r2SCAN+rVV10 predicts that tetragonal cesium strontium chloride has a magnitude of the Sr quadrupole coupling constant of 7.49 MHz and a highest pure quadrupole resonance frequency of strontium of 1.25 MHz.

r2SCAN gives Zr2Ta3Ir in P6_3/mmc a real part of the relative permittivity at 633 nm of -4.3 and an optical dielectric constant (imaginary part, 633 nm) of 30.

r2SCAN gives K3BN2 in R-3c a mean atoms-in-molecules (AIM) charge on K of 0.79 e, a mean atoms-in-molecules (AIM) charge on B of 2.04 e and a mean atoms-in-molecules (AIM) charge on N of -2.20 e.

r2SCAN predicts that Cs4RbReO6 in C2/m has a V/N of 21 A^3/atom.

r2SCAN gives Hf2Se3 in R-3 a V/N of 23 A^3/atom.

r2SCAN gives Sc3NbNi8 in R3m a ħω_p (intraband, unscreened) of 2.39 eV, a lowest bare plasma energy over all polarisations of 2.05 eV, a lowest-energy plasmon of 9.83 eV, a localised surface plasmon Q factor (−ε_1/ε_2) for 633 nm light of 0.70, a solar absorptance α_s (opaque) of 34 % and a luminous transmittance of a 10 nm thick film of 22 %.

r2SCAN+rVV10 predicts that La2YZnTe5 in Cmc2_1 has a V/N of 31 A^3/atom.

r2SCAN gives lithium orthothiostannate (Li4SnS4) in Pnma a calculated direct gap E_g,dir with spin-orbit coupling included of 2.86 eV. In experiments on it, the band gap is 3.54 eV (orthorhombic).

r2SCAN+U predicts that Ba2CoF6 in P-1 has a mean atoms-in-molecules (AIM) basin volume for Ba of 22.9 Å^3, a mean atoms-in-molecules (AIM) basin volume for Co of 9.0 Å^3 and a mean atoms-in-molecules (AIM) basin volume for F of 13.5 Å^3.

r2SCAN+U predicts that CoTeO3 in Pnma has an electron effective mass m_e* along the a direction of 10 mₑ, a m_e* along b of 14 mₑ and an electron effective mass along the c axis of 15 mₑ.

r2SCAN gives wulfenite (lead molybdate) an elastic constant C16 of -13.8 GPa.

r2SCAN predicts that Rb2ZnSnBr6 in R-3 has a r2SCAN band gap without spin-orbit coupling of 1.68 eV.

r2SCAN predicts that Sr2PdGa4Ge3 in P-4m2 has a n(Ge 4s) per atom summed over filled states of 1.4, an occupied Ge 4s band centre relative to E_F of -8.86 eV, a n(Ge 4p) per atom summed over filled states of 3.0 and an occupied Ge 4p band centre relative to E_F of -3.67 eV.

r2SCAN+rVV10 predicts that Pb7Sb8S19 in C2/c has an energy above hull (E_hull) of 9 meV per atom, a cohesive energy of 3.48 eV per atom, a density ρ of 5.79 g/cm^3 and a formation energy per atom including spin-orbit coupling of -0.413 eV per atom. Experimentally, it has a density of 5.86 g/cm³ (heteromorphite, X-ray cell).

r2SCAN predicts that AuScSnSeS2 in Cmcm has a m_e* along b of 0.25 mₑ, an electron effective mass m_e* along the a direction of 0.38 mₑ and an electron effective mass along the c axis of 0.67 mₑ.

r2SCAN+rVV10 shifted to the HSE06 gap predicts that NbPOCl8 in Pnma has an index of refraction along a at a wavelength of 589 nm of 2.00, a n_b(589 nm) of 2.06 and a real part of the refractive index for E ∥ c at 589 nm of 1.91.

r2SCAN predicts that ZrMo4 in I4/m has a V/N of 17 A^3/atom.

r2SCAN+rVV10 predicts that Cs4Np3VS8 in R-3m has a total DOS at the Fermi energy calculated with SOC of 0.19 per eV per atom.

r2SCAN gives Nb14MoAl in P4/mmm a mean atoms-in-molecules (AIM) charge on Nb of 0.07 e, a mean atoms-in-molecules (AIM) charge on Mo of -0.66 e and a mean atoms-in-molecules (AIM) charge on Al of -0.31 e.

r2SCAN gives NaNp2F8 in C2/m a net magnetic moment μ of 0.6 μB per atom.

r2SCAN+rVV10 gives Sr3LaBi4Cu2O12 in P1 a net magnetic moment μ of 0.0 μB per atom.

r2SCAN gives VFe2Zn in Fm-3m a heat of formation of 0.0 eV per atom.

r2SCAN gives Na3Ga3GeO8 in R-3m a mean atoms-in-molecules (AIM) basin volume for Na of 7.9 Å^3, a mean atoms-in-molecules (AIM) basin volume for Ga of 7.2 Å^3, a mean atoms-in-molecules (AIM) basin volume for Ge of 6.2 Å^3 and a mean atoms-in-molecules (AIM) basin volume for O of 13.8 Å^3.

r2SCAN+U predicts that K2CrOF5 in Cmcm has a mean atoms-in-molecules (AIM) charge on K of 0.91 e, a mean atoms-in-molecules (AIM) charge on Cr of 2.33 e, a mean atoms-in-molecules (AIM) charge on O of -0.62 e and a mean atoms-in-molecules (AIM) charge on F of -0.71 e.